Compound; Space group; Functional; Result
AlN2H6I3; C2/m; HSE06; "computed smallest direct band-gap energy E_g,dir 3.66 eV; computed electronic band gap E_g with SOC included 3.15 eV; computed direct gap E_g,dir with spin-orbit coupling included 3.36 eV"
PaLiRbSe3; Cmcm; HSE06; computed smallest direct band-gap energy E_g,dir 2.42 eV
dibasic lead sulfate; Cmcm; HSE06; "computed smallest direct band-gap energy E_g,dir 3.91 eV; computed electronic band gap E_g with SOC included 3.67 eV; computed direct gap E_g,dir with spin-orbit coupling included 3.72 eV"
RhLiRb2Cl6; P-3m1; r2SCAN+rVV10; computed smallest direct band-gap energy E_g,dir 2.01 eV
MnHgRb2Cl6; Fm-3m; r2SCAN+U+rVV10; "computed smallest direct band-gap energy E_g,dir 1.04 eV; computed electronic band gap E_g with SOC included 1.02 eV"
PdNiLiO4; Imma; HSE06; computed smallest direct band-gap energy E_g,dir 2.34 eV
MgMo2O7; P21/c; GW (G0W0 from r2SCAN); "computed smallest direct band-gap energy E_g,dir 6.38 eV; quasiparticle renormalization factor Z at the VBM 0.75; spectral weight of the quasiparticle peak at the CBM 0.80; computed electronic band gap E_g with SOC included 6.38 eV; computed direct gap E_g,dir with spin-orbit coupling included 6.38 eV"
americium sesquioxide; P-3m1; r2SCAN; "computed smallest direct band-gap energy E_g,dir 0.05 eV; computed electronic band gap E_g with SOC included 0.00 eV"